Simulation summary

At the PET-MAD-S 1.6 (machine-learned potential) level, a (001) slab of monoclinic HfWO₄ (P2₁) (d_slab = 10.4 Å) shows a surface energy γ of 2.31 J/m^2.
According to PET-MAD-S 1.6 (machine-learned potential), the (11-20) surface of InGaN2 (P3m1) (10.1 Å film) has a surface energy γ of 1.39 J/m^2.
According to DFT (PBEsol), a (001) slab of pseudobrookite-type trititanium pentoxide (d_slab = 5.0 Å) has a surface energy γ of 1.01 J/m^2.
According to DFT (PBEsol), a (11-20) slab of trigonal ordered Ga₀.₅Al₀.₅As (P3m1) (d_slab = 6.0 Å) has a surface energy γ of 0.71 J/m^2.
At the DFT (PBE) level, a (001) slab of tetragonal lanthanum niobate (d_slab = 5.7 Å) (remark: doubtful: it includes the strain energy of another functional's geometry) shows a surface energy γ of 0.56 J/m^2.
According to DFT (PBEsol), a (110) slab of beta-mercury sulfide (d_slab = 16.6 Å) has a surface energy γ of 0.24 J/m^2.
According to DFT (PBE), the (110) surface of TaC (F-43m) (11.9 Å film) (remark: doubtful: it includes the strain energy of another functional's geometry) has a surface energy γ of 2.33 J/m^2. As measured, TaC (phase not stated) has a mean surface energy of 1.29 J/m² (1373 K).
At the PBE+D3(BJ) level, a (11-20) slab of trigonal ordered Hg₀.₅Zn₀.₅Se (P3m1) (d_slab = 4.2 Å) (remark: doubtful: it includes the strain energy of another functional's geometry) shows a surface energy γ of 0.30 J/m^2.
According to revPBE, a (11-20) slab of trigonal GaAl₂P₃ (P3m1) (d_slab = 3.9 Å) (remark: doubtful: it includes the strain energy of another functional's geometry) has a surface energy γ of 0.62 J/m^2.
At the MACE-MPA-0 (machine-learned potential) level, a (010) slab of orthorhombic CdHgZnTe₃ (Imm2) (d_slab = 9.2 Å) shows a surface energy γ of 0.14 J/m^2.
At the DFT (PBEsol) level, a (110) slab of ferroelectric sodium nitrite (d_slab = 5.9 Å) shows a surface energy γ of 0.11 J/m^2.
According to MACE-MPA-0 (machine-learned potential), a (110) slab of cubic MnFePtGa (F-43m) (d_slab = 4.2 Å) has a surface energy γ of 1.46 J/m^2.
According to SevenNet-l3i5 (machine-learned potential), a (010) slab of marcasite-type iron diselenide (Pnnm) (d_slab = 5.8 Å) has a surface energy γ of 0.82 J/m^2.
At the PET-OMat-S (machine-learned potential) level, a (110) slab of tetragonal NbCo₂Al (P4/mmm) (d_slab = 5.9 Å) shows a surface energy γ of 2.20 J/m^2.
According to DFT (PBE), a (010) slab of orthorhombic TiPtSi₂ (Pmc2₁) (d_slab = 14.0 Å) has a surface energy γ of 1.28 J/m^2.
At the DFT (PBE) level, a (11-20) slab of trigonal InAlAsP (P3m1) (d_slab = 4.1 Å) shows a surface energy γ of 0.48 J/m^2.
At the PET-OMat-S (machine-learned potential) level, a (010) slab of orthorhombic WMoGe₂Si₂ (Amm2) (d_slab = 9.3 Å) shows a surface energy γ of 1.68 J/m^2.
At the r2SCAN+SOC level, a (110) slab of tetragonal ordered Sc₀.₅In₀.₅N (P4/mmm) (d_slab = 9.2 Å) (remark: doubtful: it includes the strain energy of another functional's geometry) shows a surface energy γ of 1.14 J/m^2.
At the MACE-MPA-0 (machine-learned potential) level, a (001) slab of rocksalt lanthanum arsenide (Fm-3m) (d_slab = 15.3 Å) shows a surface energy γ of 0.57 J/m^2.
At the DFT (PBE) level, a (10-10) slab of rhombohedral ordered Zr₀.₅Ti₀.₅N (R-3m) (d_slab = 4.5 Å) shows a surface energy γ of 2.54 J/m^2.
At the EAM (force field) level, a (001) slab of MoSi2-type AlAu₂ (I4/mmm) (d_slab = 13.1 Å) shows a surface energy γ of 1.40 J/m^2.
At the r2SCAN meta-GGA level, the (001) surface of SnGe2O6 (C2/c) (7.9 Å film) shows a surface energy γ of 1.53 J/m^2.
At the r2SCAN meta-GGA level, a (110) slab of monoclinic Th₃B₂C₃ (P2/m) (d_slab = 10.4 Å) (remark: doubtful: it includes the strain energy of another functional's geometry) shows a surface energy γ of 1.04 J/m^2.
At the DFT-LDA level, a (10-10) slab of hexagonal rubidium graphite (P6/mmm) (d_slab = 17.2 Å) shows a surface energy γ of 3.08 J/m^2.
According to RPBE, a (100) slab of monoclinic yttrium tantalate (P2₁) (d_slab = 15.5 Å) (remark: doubtful: it includes the strain energy of another functional's geometry) has a surface energy γ of 0.90 J/m^2.
At the PBE+rVV10L level, a (110) slab of monoclinic ordered W₀.₆Mo₀.₄ (C2/m) (d_slab = 4.2 Å) (remark: doubtful: it includes the strain energy of another functional's geometry) shows a surface energy γ of 3.51 J/m^2.
According to optB88-vdW, a (010) slab of orthorhombic Ti₃CN₂ (Immm) (d_slab = 6.3 Å) (remark: doubtful: it includes the strain energy of another functional's geometry) has a surface energy γ of 1.64 J/m^2.
At the vdW-DF-C09 level, a (11-20) slab of rhombohedral InGaNSb (R3m) (d_slab = 3.9 Å) (remark: doubtful: it includes the strain energy of another functional's geometry) shows a surface energy γ of 0.48 J/m^2.
At the DFT (PBEsol) level, a (100) slab of monoclinic CoNiSi₄ (C2/m) (d_slab = 18.5 Å) shows a surface energy γ of 1.51 J/m^2.
At the DFT (PBEsol) level, the (111) surface of L12 LaTl3 (Pm-3m) (8.3 Å film) shows a surface energy γ of 0.74 J/m^2.
According to DFT (PBEsol), the (11-20) surface of CoZnOS (P3m1) (5.2 Å film) has a surface energy γ of 0.20 J/m^2.
At the DFT-LDA level, the (110) surface of GeSe2 (I-42d) (6.4 Å film) (remark: doubtful: it includes the strain energy of another functional's geometry) shows a surface energy γ of 0.56 J/m^2.